VASP (PBE, half hole) gives the Si–NH–Si dimer capped with HS on the left and Br on the right and strained by +0.5% a Si 2p shift of the left atom of 0.99 eV and a Si 2p shift of the right atom of 1.06 eV.
VASP (PBE, initial state) predicts that the FSi–Si(CH3) dimer structure (ε = +1%) has a Si 2p shift of the left atom of 0.76 eV and a Si 2p shift of the right atom of -0.04 eV.
VASP (PBE, half hole) predicts that H–Si–Si(O)–F surface dimer (ε = −0.5%) has a Si 2p shift of the left atom of 0.05 eV and a Si 2p shift of the right atom of 1.41 eV.
VASP (PBE, initial state) gives the H2N–Si(O)–Si(NH)–OH dimer under +0.5% strain a Si 2p shift of the left atom of 0.43 eV and a Si 2p shift of the right atom of 0.34 eV.
Quantum ESPRESSO (PBE, equivalent core) gives the Si–NH–Si dimer capped with H (left) and F (right) at +1 percent applied strain a Si 2p shift of the left atom of 0.89 eV and a Si 2p shift of the right atom of 1.77 eV.
Quantum ESPRESSO (PBE, equivalent core) gives the Cl–Si(O)–Si–CH3 dimer under a strain of +1% a Si 2p shift of the left atom of 1.18 eV.
Quantum ESPRESSO (PBE, equivalent core) predicts that the Si–CH2–Si dimer capped with H (left) and F (right) at +1 percent applied strain has a Si 2p shift of the left atom of 0.46 eV and a Si 2p shift of the right atom of 1.42 eV.
Quantum ESPRESSO (PBE, equivalent core) predicts that the H–Si–Si(O)(O)–CH3 surface dimer under −0.5% strain has a Si 2p shift of the left atom of 0.41 eV.
r2SCAN ΔSCF with a full core hole gives the Si–Si dimer with its dangling bonds capped by H (left) and F (right) a Si 2p shift of the left atom of 0.15 eV.
Quantum ESPRESSO (PBE, equivalent core) gives the Cl–Si–CH2–Si–CH3 surface dimer under +1.5% strain a Si 2p shift of the left atom of 0.78 eV and a Si 2p shift of the right atom of 0.35 eV.
VASP (PBE, initial state) predicts that the H3CO–Si(O)–Si–OCH3 surface dimer has a Si 2p shift of the left atom of 0.67 eV.